Computed values

Ni₂BiPO₇ in Cm, cell parameters taken from Ni₂VPO₇ | r2SCAN+rVV10 | magnetic moment per atom 0.4 μB/atom
K2VBr3F in Immm | MS1 (remark: not the ground state) | magnetic moment per atom 0.4 μB/atom